1. wurtzite GaN with Mg on 25% of the cation sites and Ta on 12.5% of the cation sites, stress-free, one quasi-random Ga30Mg12Ta6N48 cell, single domain: r²SCAN+rVV10 clamped-ion term e33^(0) -0.76 C/m2, e33, ionic part 2.02 C/m2, frozen-ion elastic constant C33 397 GPa
2. Mg and V co-doped wurtzite AlN (8.33% and 4.17% of cation sites, respectively), single-domain, fully relaxed Al42Mg4V2N48 supercell, one special quasi-random structure: r²SCAN+rVV10 clamped-ion term e33^(0) -0.48 C/m2, e33, ionic part 2.04 C/m2, frozen-ion elastic constant C33 445 GPa
3. Gd,Ge-codoped polar orthorhombic (Pca2_1) ZrO2 with Gd on 6.25% and Ge on 3.12% of the cation sites and compensating vacancies on 1.56% of the O sites, σ = 0, Zr29Gd2GeO63 SQS (one configuration), monodomain, direction 1 = longest axis, direction 3 = +P defined from the fluorite structure: r²SCAN+rVV10 (remark: functionals disagree widely) clamped-ion term e33^(0) 0.59 C/m2, e33, ionic part -1.78 C/m2
4. polar orthorhombic (Pca21) Hf0.5Zr0.5O2 with Ge on 9.38% of the cation sites, stress-free, one quasi-random Zr15Hf14Ge3O64 cell, single domain, axis 1 the long one and 3 along the polarization as counted from fluorite: r²SCAN+rVV10 clamped-ion term e33^(0) 0.53 C/m2, e33, ionic part -2.50 C/m2, frozen-ion elastic constant C33 452 GPa